At the r2SCAN+rVV10 level, a surface O atom (bonded to 3 Hf, and to Si of the adsorbate; 1.1 Å below the adsorbate-free surface's top heavy atom) beside the adsorbed product of the step O-H* + SiCl4 → O-SiCl3* + HCl on hydroxylated monoclinic HfO2(-111) surface (2.3 terminal OH/nm², 2.3 bridging OH/nm²) (adsorption density 0.76 nm⁻²) (remark: the product may have lower forms) shows a shortest O-Hf bond distance of 2.29 Å, a maximum bond distance r_max(O–Hf) of 2.32 Å and a surface–adsorbate O–Si bond length of 1.80 Å. According to PBE0-D3(BJ)/SMD//B3LYP-D4, the Ge(OH)2F-SiH3 + CH3C(O)OOH reaction in water (Ge-Si bond oxidation, cluster model of SiGe) (microsolvated by 3 additional H2O, c(etchant) = 1 mol/L, oxidation in multiple steps) (remark: this method missed its lab check; the change with temperature is unreliable; a lower path may exist; ωB97M-V's barriers for Ge and SiGe are far above those from measured etch rates) has a common logarithm of the transition-state theory (TST) rate per bond per second in 1 molar etchant at 80 °C of 0.5. According to HSE06 (relaxed in HSE06), amorphous indium gallium zinc oxide (In:Ga:Zn = 5:1:6 in atomic ratio) with interstitial hydrogen (E_F at the CBM, referenced to ½H2) (remark: a learned potential made the glass; not checked against measurements; some of its traps are shallow in r2SCAN, and may ionise in a larger cell) has a σ(E_f) over sites, q = -1 of 0.43 eV. According to r2SCAN+rVV10//PBE0-D3(BJ), the gas-phase reaction SiCl2(CH3)2 → SiCl(CH2)(CH3) + HCl (remark: not checked against measurements) has a heat of reaction, ΔH, at 298 K of 335.5 kJ/mol. According to r2SCAN on r2SCAN+rVV10 geometries, one H2O molecule in a-SiC:H (42 at.% H, Si40C44H60) (in the ring of 9 Si and 9 C atoms forming one cell's bottleneck, centred 1.53 Å from the nearest atom of the undisturbed network, closest approach 1.79 Å (H to H)) (remark: not checked against measurements; the glass is a bond-switching model) has a permeation activation energy E_P (maximum along the most favorable pathway through the glass, measured from the free gas) of 1.17 eV and a diffusion energy barrier ΔE_diff (top of the easiest pathway through the glass, with the lowest-energy site as zero) of 1.46 eV. At the r2SCAN+rVV10//rev-vdW-DF2 level, the elementary step CH3NH* → CH2NH* + H* at the Co/Si-terminated (100) surface of CoSi (remark: not checked against measurements; the slab's lower magnetic state isn't used) shows a reaction energy relative to isolated adsorbed species, without coadsorbate interactions of 0.27 eV. According to r2SCAN on r2SCAN+rVV10 geometries, fluorinated wurtzite ZnO(0001), with 5.6 bridging F per nm² (remark: the slab has an unscreened polarization field) has an ε_∞,⊥ (thin-slab center, field along the surface normal) of 4.5. According to ωB97M-V/C-PCM//B3LYP-D4, the aqueous cleavage of the Nb-O bond of NbO(OH)2-ONbO(OH)2 (a cluster model of Nb2O5) by HF2⁻ (3 further explicit waters, etchant at 1 mol/L, a path on which the metal first binds the new group) (remark: this method missed its lab check; the change with temperature is unreliable; the metal has fewer neighbors than in many solids, so may react far more easily than its film; the metal may hold too few waters; ωB97M-V's barriers on metals are below measured ones; forms with a further bridge, which can be much lower, were left out) has a common logarithm of the transition-state theory (TST) rate per bond per second in 1 molar etchant at 80 °C of 3.0. At the HSE06 hybrid DFT level, the F dopant at the O site of amorphous Ga-Zn-O with cation ratio Ga:Zn = 1:1 (O site originally coordinated by Ga (1.79 Å) and two Zn (1.90, 1.95 Å), E_F at the CBM, referenced to ½F2 and ½O2) (remark: a learned potential made the glass; not checked against measurements; one site in one model) shows a formation energy in charge state +1 of -0.27 eV. According to a mean-field microkinetic model on r2SCAN+rVV10//rev-vdW-DF2 (worse than guessing on published processes), thermal atomic layer deposition of Al3Ta from TaBr5, followed by Al(CH3)2Cl and then H2, on the Al-terminated Al3Ta(110) surface (doses: 10 Pa for 2 s then 100 Pa for 10 s then 100 Pa for 10 s, with 5 s purges) (remark: this model missed its lab check; saturation is unsure, as dense layers rebuild the surface; no growth of Al3Ta, with solid TaC favoured; that may be false, as this functional puts deposition too far uphill; not yet steady) has a net Al gain per ALD cycle at a substrate temperature of 100 °C of -0.013 atoms/nm² and a net Ta gain per ALD cycle at a substrate temperature of 100 °C of 0.0059 atoms/nm². According to HSE06 hybrid DFT, a Cr interstitial (Cr_i) in cubic AlP (remark: a lower state may be missing; a charge may not be stable; this method missed its lab check on levels) has a 0–0 transition energy for electron capture starting from charge state +2 of 2.13 eV, a lattice relaxation energy for electron capture by the +2 charge state of 0.22 eV, a mean phonon energy of the q → q − 1 electron-capture transition with q = +2 of 49 meV, a lower bound on the Huang–Rhys factor S for electron capture in charge state +2 of 4.6, a classical CC-diagram barrier to nonradiative electron trapping by a defect of charge +2 of 4.07 eV and a peak emission energy E_em for electron capture at charge +2 (if radiative) of 1.91 eV. At the GGA-PBEsol level, rutile TiO2 with 1 Sc for Ti and 1 Cl for O in 8 formula units (lowest arrangement found, stress-free, space group Cm, the ideal rutile cell's axes a ≤ b) (remark: not checked against measurements) shows a lattice parameter along the a axis of 4.716 Å, a b of 4.723 Å, a unit-cell dimension c of 3.008 Å, a volume per f.u. of 33.41 Å³ and a largest deviation of α, β or γ from 90° of 4.0 degrees. According to PBEsol ΔSCF on r2SCAN geometries, a vacancy of O in Cu2O (Pn-3m) (charge 0, atom: Cu with 1 O at 1.94 Å and 3 Cu at 2.43 to 2.44 Å, 1.5 Å from the defect) (remark: such values missed their lab check, which had only other elements) has a Cu 2p XPS chemical shift relative to the defect-free host of -0.09 eV. At the ωB97X-D3(BJ) level, gaseous TaCl4(OCH2CF3) (name: tetrachloro(2,2,2-trifluoroethoxo)tantalum) shows a zero-point vibrational energy of 1.460 eV. According to RPBE on r2SCAN+rVV10 geometries, the Pt/o-Hf0.5Zr0.5O2/Pt stack in short circuit ((001)-oriented Pca2_1 film, (111)-oriented metal) (8 cation planes thick, ordered alloy, fcc Pt strained to fit the film, abrupt single-domain model, polarization counted from cubic fluorite, polarized from bottom to top, with one O moved from the film's outermost layer into the electrode at the bottom interface, one per 53 Å², neutral cell) (remark: not checked against measurements; the electrode is strained by up to 5.7%; an electrode reconstructed; an unfinished lab check has two electrodes in the wrong order) has an energy with that O displaced into the electrode, relative to leaving it in place of 3.09 eV. According to B3LYP-D4/C-PCM with no outer waters, the [VF6]⁻ anion in water (octahedral structure, 2S + 1 = 1) has a vanadium–fluorine bond length of 1.785 Å. According to PBE0-D3(BJ)/SMD//B3LYP-D4, the aqueous scission of the silicon–oxygen bond in Si(OSiH3)F2-OSiH3 (a molecular model for SiO2) by HF in the presence of H3O⁺ (reactants plus 3 explicit H2O, preformed etchant complex conc. 1 M, associative mechanism) (remark: this method missed its lab check; the change with temperature is unreliable) has a log10 of the reaction rate per bond in 1/s from the Eyring equation at 80 °C with the preassociated etchant complex at 1 M of 3.0. At the HSE06 on r2SCAN geometries level, an O atom (bonded to 2 In, 1 Ga and 1 Zn; 3.99 Å from the defect) at interstitial H (charge -1; as H on metal; nearest metals Zn at 1.9 Å, In at 1.9 Å, In at 2.1 Å, In at 3.2 Å and In at 3.3 Å) in amorphous phase of In-Ga-Zn-O with 2:2:1 cation stoichiometry (remark: such values missed their lab check; a learned potential made the glass; usually not the lowest form at this charge) shows an oxygen-17 quadrupolar coupling C_Q of -3.10 MHz. According to r2SCAN on HSE06 geometries, a defect pair of Fe incorporated on the Ga sublattice and a H interstitial (Fe_Ga–H_i) in GaN (charge 0, spin 2, about Cs symmetry, nucleus: Ga with 4 N at 1.93 to 1.95 Å, 3.24 Å from the atom with the most spin, mean of 2 alike) has a ⁶⁹Ga quadrupole coupling constant of -3.06 MHz and a net unpaired spin inside the atomic Voronoi polyhedron of 0.011 electrons. At the ωB97M-V//ωB97X-D3(BJ) level, the gas-phase silylation Ru(CH3)Cp(CO)2 + SiH4 → Ru(SiH3)Cp(CO)2 + CH4 (remark: not checked against measurements) shows a reaction enthalpy ΔH_r (298 K) of -129.3 kJ/mol, a ΔG_rxn (100 °C, 1 bar) of -127.6 kJ/mol, a ΔG_rxn (200 °C, 1 bar) of -126.9 kJ/mol, a ΔG_rxn (300 °C, 1 bar) of -126.2 kJ/mol and a ΔG_rxn (400 °C, 1 bar) of -125.4 kJ/mol. At the ωB97M-V//r2SCAN+rVV10 level, the reaction SiMe3(NMe2) → SiMe3* + NMe2* (dissociative adsorption) on bare rutile TiO2(110) (in-plane supercell area 1.15 nm²) (remark: r2SCAN+rVV10 missed its lab check on barriers; sensitive to the slab's thickness) shows a transition-state energy relative to the adsorbed state of 1.06 eV, a ΔE_TS with reactants at infinite separation as reference of -0.21 eV, an E_a,rev of 1.95 eV and an overall reaction barrier, maximum energy rise from any state to a subsequent state of 1.06 eV. At the r2SCAN+rVV10 level, the reaction O-H* + HfCp2Me2 → O-Hf(C5H5)2Me* + CH4 (HfCp2Me2 = bis(cyclopentadienyl)dimethylhafnium) on methylated amorphous SiO2 (a model of SiOCH), with 2.8 Si-CH3 and 1.4 OH per nm² (1.45 nm² cell) (remark: this method missed its lab check on barriers; one patch of a glass that a learned potential made; the slab may have a lower form) shows a ΔE‡ (from the adsorbed state) of 0.41 eV and a ΔE‡ relative to the separated reactants of -0.34 eV. According to TASK on r2SCAN+rVV10 geometries, a short-circuited Pt(001)/PbTiO3(001)/Pt(001) capacitor with a tetragonal P4mm film (17 cation planes thick, ending in PbO, fcc Pt strained to fit the film, abrupt single-domain model, with Sr in place of all the outermost cations at its top interface) (remark: not checked against measurements; carriers spilled into the film in r2SCAN+rVV10, so barriers and fields reflect a pinned band edge, not the interface) has a change in mean electron barrier of both interfaces on polarization reversal (P_up − P_down) of -0.96 eV. According to r2SCAN+rVV10, polar o-HfO2 co-doped on the cation sublattice with In (12.5%) and Ta (12.5%) (stress-free, Hf24In4Ta4O64 SQS supercell, one configuration) has a V per cation of 33.07 Å³ and a mean polar off-site displacement of the anion sublattice from fluorite of 0.283 Å. According to HSE06 hybrid DFT, a Ga atom (bonded to 4 O at 1.77 to 2.08 Å; 5.0 Å from the defect's centre; 0.2 Å into the β-Ga2O3 from the interface) at an O vacancy with added H (charge +3; 4.6 Å into the β-Ga2O3 from the interface) in a stack of a-Al2O3/β-Ga2O3(-201) (remark: one small model of the interface; the glass has partly ordered; includes a wider rearrangement of the stack; atoms move off their sites; the passivant doesn't stay bonded at the defect) has a gallium partial atomic charge (IAO scheme, ground state) of 1.16 e. At the scalar-relativistic LDA level, the Mn + As system (two neutral atoms in free space) (lowest-lying state found, central collision (b = 0), energy in the centre-of-mass frame) (remark: not checked against measurements) shows a r_min at 1 eV of 1.658 Å, a r_min at 3 eV of 1.586 Å, a r_min at 10 eV of 1.441 Å, a r_min at 30 eV of 1.247 Å, a r_min at 100 eV of 0.999 Å and a r_min at 300 eV of 0.775 Å. According to HSE06 on r2SCAN geometries, an In atom (with a share of the trapped electrons; neighbours O at 2.11, 2.16, 2.16, 2.25 and 2.27 Å; nearest metal In at 2.82 Å; 3.74 Å from the defect) at an O vacancy holding one H (charge -1; as H on metal; the missing O was bonded to 1 In and 3 Zn; nearest metals Zn at 1.8 Å, Zn at 2.1 Å, In at 2.2 Å, Zn at 2.4 Å and Zn at 3.3 Å) in amorphous indium-zinc oxide (1:1 In:Zn) (remark: such values missed their lab check, which had only other elements; a learned potential made the glass; it may ionize in a larger cell; metals trap two of the electrons, and in HSE06 such forms are almost never as stable as charge +1) has a C_Q(¹¹⁵In) of 196 MHz and an electric field gradient asymmetry parameter of 0.54. At the ωB97M-V//ωB97X-D3(BJ) level, the gas-phase dissociative electron attachment e⁻ + SbO2F → SbOF + O⁻ (remark: not checked against measurements) shows a thermodynamic threshold (T = 0 K) of 0.45 eV. At the CCSD(T) with measured sublimation enthalpies and rev-vdW-DF2's formation energy of the solid level, the reaction MoO2Br2(g) + 10 SiH3Cl(g) → MoSi2(s) + SiBr2(g) + 5 SiCl2(g) + 2 SiO(g) + 15 H2(g) shows a change in enthalpy on reaction, ΔH, at 298 K of 7.36 eV. At the DD-PBE0 level, amorphous indium gallium zinc oxide (In:Ga:Zn = 1:1:4 in atomic ratio) with interstitial hydrogen (156-atom cell, configuration 5, Fermi energy at the conduction band edge, ½H2 reference) (remark: a learned potential made the glass; not checked against measurements; includes a lasting rearrangement of the glass) shows a ΔE_f of OH adjacent to two trapped electrons at its lowest-energy site (q = -1) of -0.26 eV. At the r2SCAN+rVV10 level, a single ruthenium adatom on W(110) whose surface layer is a quarter Pd (remark: a lower site may have been missed; the added element's arrangement is assumed) shows a nearest W neighbor distance in the transition-state geometry of the most favorable hop of 2.22 Å, a height above the topmost atom of the clean surface at the saddle point of the lowest-barrier hop of 1.77 Å, an atoms-in-molecules (AIM) charge at the saddle point of the minimum-barrier hop of -0.34 e and an adatom local spin magnetic moment, magnitude, by Hirshfeld analysis at the saddle of the minimum-barrier hop of 0.00 μ_B. At the PBE0-D3(BJ)//ωB97X-D3(BJ) level, the gas-phase dissociative ionization e⁻ + MoF2Cl2 → MoFCl2 + F⁺ + 2 e⁻ (remark: not checked against measurements) shows a thermodynamic threshold (T = 0 K) of 21.96 eV.